Simulation summary

According to RPBE, trigonal MgSiNSb (space group P3m1, #156) (+1% strain applied along the [0001] axis) has an average volume per atom of 20.9 A^3/atom.

According to HSE06@PBE, trigonal CaMg2Sb2 (space group P-3m1, #164) (+0.5% strain applied along the [11-20] axis) has a computed E_gap of 1.39 eV.